First-principles data

| Crystal | Case | Functional | Remark | Result |
|---|---|---|---|---|
| OH-terminated amorphous SiO₂ (4.1 OH nm⁻²) | reaction O-H* + HfCl4 → O-HfCl3* + HCl at a full inhibitor layer of (tert-butyl)(dimethylamino)dimethylsilane (bound by SiMe2(tBu)(NMe2) + H* → SiC6H15* + C2H7N; 2.1 per nm²), 1.45 nm² supercell, gas pressure 10 Pa | transition-state theory on ωB97M-V//r²SCAN+rVV10 | not checked against measurements; one patch of a glass that a learned potential made; the slab has a lower form; with estimated vibrations | Arrhenius activation energy of the reaction from the adsorbed state at 250 °C 0.92 eV; decadic logarithm of the rate coefficient in s⁻¹ for reaction out of the adsorbed state at 250 °C 4.2; log10 k_r (reverse reaction, k_r in s⁻¹) at 250 °C 10.4; log10 of the reactive sticking coefficient at 250 °C -4.2 |
| F-terminated amorphous Al₂O₃ (7.2 F nm⁻²) | tricarbonyl(2,3-dimethylbutadiene)ruthenium adsorbed, 1.11 nm² supercell, gas pressure 10 Pa | transition-state theory on optB88-vdW//r²SCAN+rVV10 | not checked against measurements; one patch of a glass that a learned potential made; the slab has a lower form | log10 of the equilibrium fractional coverage of the molecular (non-dissociated) precursor state at 250 °C, ignoring its reactions -2.6 |